Simulation summary

Calculations on Ge2H6 adsorbed on H-covered Si0.5Ge0.5(100)-(2×1) in which both atoms of every dimer carry one H each (1.22 nm² supercell) with transition-state theory on ωB97M-V//r2SCAN+rVV10 (remark: not checked against measurements; one random arrangement of the alloy) yield a log10(k_des/s⁻¹) for molecular desorption at 150 °C of 11.0, a log10(k_des/s⁻¹) for molecular desorption at 250 °C of 11.9, a log10(k_des/s⁻¹) for molecular desorption at 350 °C of 12.5 and a log10(k_des/s⁻¹) for molecular desorption at 450 °C of 13.0. Calculations on pentakis(dimethylamido)tantalum adsorbed on a full inhibitor layer of butanethiol (bound by BuSH → C4H9S* + ½ H2; 6.1 per nm²), less one molecule per cell, on clean Cu(111) (1.48 nm² supercell) with transition-state theory on optB88-vdW//r2SCAN+rVV10 (remark: not checked against measurements; with estimated vibrations) yield a log10(k_des/s⁻¹) for molecular desorption at 150 °C of 11.4 and a log10(k_des/s⁻¹) for molecular desorption at 250 °C of 13.0. Calculations on tricarbonyl(trimethylenemethane)ruthenium adsorbed on a full inhibitor layer of acetic acid (bound by AcOH + OH* → C2H3O2* + H2O; 3.4 per nm²) on amorphous SiO2 with 4.1 OH per nm² (1.45 nm² cell) with transition-state theory on rev-vdW-DF2//r2SCAN+rVV10 (remark: not checked against measurements; one patch of a glass that a learned potential made; the slab has a lower form; with estimated vibrations) yield a log10(k_des/s⁻¹) for molecular desorption at 150 °C of 12.5. Calculations on tricarbonyl(1,3-cyclohexadiene)ruthenium adsorbed on a full inhibitor layer of acetic acid (bound by AcOH → C2H3O2* + ½ H2; 7.6 per nm²), less one molecule per cell, on clean Ru(0001) (1.57 nm² supercell) with transition-state theory on optB88-vdW//r2SCAN+rVV10 (remark: not checked against measurements; with estimated vibrations) yield a log10(k_des/s⁻¹) for molecular desorption at 150 °C of 11.9. Calculations on Mo(CO)6 adsorbed on β-Si3N4(0001) with 6.0 OH and 6.0 NH per nm² (1.50 nm² cell) with transition-state theory on rev-vdW-DF2//r2SCAN+rVV10 (remark: not checked against measurements; the slab has a lower form) yield a log10(k_des/s⁻¹) for molecular desorption at 150 °C of 12.6. With transition-state theory on optB88-vdW//r2SCAN+rVV10, we obtain for GaCl3 adsorbed on a full inhibitor layer of butanethiol (bound by BuSH → C4H9S* + ½ H2; 5.9 per nm²), less one molecule per cell, on clean Mo(110) (1.54 nm² supercell) (remark: not checked against measurements; with estimated vibrations) a log10(k_des/s⁻¹) for molecular desorption at 150 °C of 11.1, a log10(k_des/s⁻¹) for molecular desorption at 250 °C of 12.1 and a log10(k_des/s⁻¹) for molecular desorption at 350 °C of 12.7. Calculations on H2 adsorbed on a full inhibitor layer of butanethiol (bound by BuSH + OH* → C4H9S* + H2O; 3.3 per nm²) on amorphous HfO2 film surface with an areal OH density of 6.7/nm² (1.19 nm² supercell) with transition-state theory on HSE06-D3(BJ)//r2SCAN+rVV10 (remark: r2SCAN+rVV10 missed its lab check on layers' densities and losses; one patch of a glass that a learned potential made) yield a log10(k_des/s⁻¹) for molecular desorption at 450 °C of 13.2. With transition-state theory on optB88-vdW//r2SCAN+rVV10, we obtain for tricarbonyl(trimethylenemethane)ruthenium adsorbed on a full inhibitor layer of bis(dimethylamino)dimethylsilane (bound by SiMe2(NMe2)2 + H* → SiC4H12N* + C2H7N; 1.8 per nm²) on amorphous Al2O3 film surface with an areal OH density of 7.2/nm² (1.11 nm² supercell) (remark: not checked against measurements; one patch of a glass that a learned potential made; the slab has a lower form; with estimated vibrations) a log10(k_des/s⁻¹) for molecular desorption at 150 °C of 10.3, a log10(k_des/s⁻¹) for molecular desorption at 250 °C of 11.7 and a log10(k_des/s⁻¹) for molecular desorption at 350 °C of 12.6. Calculations on HfCl4 adsorbed on a full inhibitor layer of butyl(dimethylamino)dimethylsilane (bound by SiMe2(nBu)(NMe2) → SiC8H20N* + ½ H2; 2.0 per nm²) on clean W(110) (1.48 nm² supercell) with transition-state theory on r2SCAN+rVV10 (remark: not checked against measurements; with estimated vibrations) yield a log10(k_des/s⁻¹) for molecular desorption at 150 °C of 12.8. With transition-state theory on optB88-vdW//r2SCAN+rVV10, we obtain for bis(ethylcyclopentadienyl)ruthenium adsorbed on a full inhibitor layer of butylamine (bound by BuNH2 → C4H10N* + ½ H2; 5.6 per nm²) on clean TiN(100) (1.78 nm² supercell) (remark: not checked against measurements; its electronic state is in doubt; with estimated vibrations) a log10(k_des/s⁻¹) for molecular desorption at 150 °C of 11.9. With transition-state theory on ωB97M-V//r2SCAN+rVV10, we obtain for (dimethylamino)trimethylsilane adsorbed on Si(100)-(2×1) surface with one NH2 and one H per dimer and all NH2 groups aligned on one side of the row (1.18 nm² supercell) (remark: not checked against measurements) a log10(k_des/s⁻¹) for molecular desorption at 150 °C of 11.2 and a log10(k_des/s⁻¹) for molecular desorption at 250 °C of 12.3. With transition-state theory on optB88-vdW//r2SCAN+rVV10, we obtain for MoO2Cl2 adsorbed on a full inhibitor layer of butanethiol (bound by BuSH + OH* → C4H9S* + H2O; 5.2 per nm²) on amorphous InGaZnO4 film surface with an areal OH density of 6.9/nm² (1.16 nm² supercell) (remark: not checked against measurements; one patch of a glass that a learned potential made; the slab has a lower form; with estimated vibrations) a log10(k_des/s⁻¹) for molecular desorption at 250 °C of 12.5. With transition-state theory on ωB97M-V//r2SCAN+rVV10, we obtain for a full inhibitor layer of pyridine (bound by pyridine → pyridine*) on hydroxylated monoclinic ZrO2(-111), with 4.5 bridging OH per nm² (1.33 nm² cell, 3.8 molecules per nm²) (remark: r2SCAN+rVV10 missed its lab check on layers' densities and losses; this layer may not form) a log10(k_des/s⁻¹) for molecular desorption at 150 °C of 4.4, a log10(k_des/s⁻¹) for molecular desorption at 250 °C of 6.8, a log10(k_des/s⁻¹) for molecular desorption at 350 °C of 8.4 and a log10(k_des/s⁻¹) for molecular desorption at 450 °C of 9.6. Calculations on tricarbonyl(trimethylenemethane)ruthenium adsorbed on a full inhibitor layer of trimethoxy(propyl)silane (bound by Si(nPr)(OMe)3 + H* → SiC5H13O2* + CH4O; 2.0 per nm²) on amorphous WO3 with an OH density of 4.1 nm⁻², as a model of native W oxide (1.46 nm² supercell) with transition-state theory on optB88-vdW//r2SCAN+rVV10 (remark: not checked against measurements; one patch of a glass that a learned potential made; with estimated vibrations) yield a log10(k_des/s⁻¹) for molecular desorption at 150 °C of 10.2, a log10(k_des/s⁻¹) for molecular desorption at 250 °C of 11.6 and a log10(k_des/s⁻¹) for molecular desorption at 350 °C of 12.5. With transition-state theory on optB88-vdW//r2SCAN+rVV10, we obtain for MoO2Cl2 adsorbed on fully OH-covered 4H-SiC(0001) with one OH on each top Si site (0.98 nm² supercell) (remark: not checked against measurements; on the hexagonally stacked one of this polytype's two terraces) a log10(k_des/s⁻¹) for molecular desorption at 150 °C of 11.9 and a log10(k_des/s⁻¹) for molecular desorption at 250 °C of 12.8. With transition-state theory on rev-vdW-DF2//r2SCAN+rVV10, we obtain for bis(dimethylamino)dimethylsilane adsorbed on AlN(0001) surface terminated by NH2 on three quarters of the top Al and by NH3 on the remaining quarter (1.00 nm² supercell) (remark: not checked against measurements; the polar slab has an unscreened field) a log10(k_des/s⁻¹) for molecular desorption at 150 °C of 12.8. With transition-state theory on ωB97M-V//r2SCAN+rVV10, we obtain for H2 adsorbed on amorphous TiO2 substrate (OH coverage 4.1 nm⁻²) on which Mo(CO)6 has reacted to give surface-bound Mo(CO)5 and free CO (1.46 nm² supercell) (remark: not checked against measurements; one patch of a glass that a learned potential made) a log10(k_des/s⁻¹) for molecular desorption at 150 °C of 12.5, a log10(k_des/s⁻¹) for molecular desorption at 250 °C of 12.5, a log10(k_des/s⁻¹) for molecular desorption at 350 °C of 12.5 and a log10(k_des/s⁻¹) for molecular desorption at 450 °C of 12.5.